{"compound": "OsAl2", "space_group": "I4/mmm", "system": "+0.8% biaxial strain in the (001) plane", "method": "r²SCAN", "remark": "without LO-TO splitting", "highest optical phonon frequency at Γ [1/cm]": 471}
{"compound": "FeCoPt2B2", "space_group": "Fmm2, orthorhombic", "method": "PET-OMat-S (machine-learned potential)", "remark": "without LO-TO splitting", "highest optical phonon frequency at Γ [1/cm]": 442}